Calculated properties

When Os_Ga in GaP (gallium phosphide) (charge 0, spin 1/2, about C3v symmetry, nucleus: P with 1 Os at 2.30 Å and 3 Ga at 2.37 Å, 2.3 Å from the atom with the most spin) is calculated with DFT-HSE06 (remark: the isotropic part lacks core polarization), the isotropic ³¹P hyperfine coupling constant is 102 MHz and the b(³¹P) (A∥ = a + 2b) is 29.3 MHz.